Computed values

According to rev-vdW-DF2 on r2SCAN+rVV10 geometries, one H2 molecule in SiO2 glass (remark: not checked against measurements; a learned potential made the glass) has a median lowest-site insertion energy E_ins (5 cells, free-gas reference, negative = bound) of -0.14 eV. At the rev-vdW-DF2 on r2SCAN+rVV10 geometries level, one HCl molecule in porous organosilicate glass (SiCOH) with a CH3:Si ratio of 2:3 (Si27C18O45H54 model) (remark: not checked against measurements; the glass is a bond-switching model) shows a median lowest-site insertion energy E_ins (5 cells, free-gas reference, negative = bound) of -0.44 eV. At the r2SCAN on r2SCAN+rVV10 geometries level, one Xe atom in amorphous SiO2 with one OH group per six Si atoms (Si36O75H6 model) (remark: not checked against measurements; the glass is a bond-switching model) shows a median lowest-site insertion energy E_ins (5 cells, free-gas reference, negative = bound) of 0.05 eV. At the r2SCAN+rVV10 level, one triplet O2 molecule in hydrogenated amorphous silicon carbonitride (a-SiCN:H, 39 at.% H, Si36N22C28H54 cell) (remark: not checked against measurements; the glass is a bond-switching model; the search can miss sites where the gas takes an electron or reacts) shows a median lowest-site insertion energy E_ins (5 cells, free-gas reference, negative = bound) of -0.26 eV and a ZPE-corrected solution energy at the most stable site (relative to the free gas, negative if bound, median of 5 cells) of -0.24 eV. At the r2SCAN+rVV10 level, one HCl molecule in OSG network (SiCOH) of composition Si30C10O55H30 with a third as many CH3 groups as silicon atoms (remark: not checked against measurements; the glass is a bond-switching model) shows a median lowest-site insertion energy E_ins (5 cells, free-gas reference, negative = bound) of -0.45 eV and a ZPE-corrected solution energy at the most stable site (relative to the free gas, negative if bound, median of 5 cells) of -0.40 eV. According to r2SCAN+rVV10, one Cl2 molecule in non-crystalline sp² BN (remark: not checked against measurements; the glass is a bond-switching model; for the intact gas, which may also react with the glass) has a median lowest-site insertion energy E_ins (5 cells, free-gas reference, negative = bound) of -0.62 eV and a ZPE-corrected solution energy at the most stable site (relative to the free gas, negative if bound, median of 5 cells) of -0.59 eV. According to rev-vdW-DF2 on r2SCAN+rVV10 geometries, one CH4 molecule in organosilicate glass (SiCOH) with 25% of its bridges as Si-CH2-Si (Si32C16O48H32 model) (remark: not checked against measurements; the glass is a bond-switching model) has a median lowest-site insertion energy E_ins (5 cells, free-gas reference, negative = bound) of -0.32 eV. At the r2SCAN+rVV10 level, one Ar atom in fluorosilicate glass (SiOF) with 7% F (modelled as Si36F8O68) (remark: not checked against measurements; the glass is a bond-switching model) shows a median lowest-site insertion energy E_ins (5 cells, free-gas reference, negative = bound) of -0.26 eV and a ZPE-corrected solution energy at the most stable site (relative to the free gas, negative if bound, median of 5 cells) of -0.25 eV. According to PBE0-D3(BJ) on r2SCAN+rVV10 geometries, one N2 molecule in phosphosilicate glass (PSG) with P:Si = 1:8 (Si32P4O74 model) (remark: not checked against measurements; the glass is a bond-switching model) has a median lowest-site insertion energy E_ins (5 cells, free-gas reference, negative = bound) of -0.26 eV. According to rev-vdW-DF2 on r2SCAN+rVV10 geometries, one NO molecule in amorphous Si28B6P4O75 (BPSG, 3 B : 2 P : 14 Si) (remark: not checked against measurements; the glass is a bond-switching model; the search can miss sites where the gas takes an electron or reacts) has a median lowest-site insertion energy E_ins (5 cells, free-gas reference, negative = bound) of -0.30 eV. At the r2SCAN on r2SCAN+rVV10 geometries level, one He atom in Si4O5N2 glass (remark: not checked against measurements; a learned potential made the glass) shows a median lowest-site insertion energy E_ins (5 cells, free-gas reference, negative = bound) of 0.01 eV. According to PBE0-D3(BJ) on r2SCAN+rVV10 geometries, one CO molecule in hydrogenated amorphous silicon carbonitride (SiCN:H) with 21% H (modelled as Si46N32C26H28) (remark: not checked against measurements; the glass is a bond-switching model; for the intact gas, which may also react with the glass; in some cells counted from a lower form of the glass) has a median lowest-site insertion energy E_ins (5 cells, free-gas reference, negative = bound) of -0.33 eV.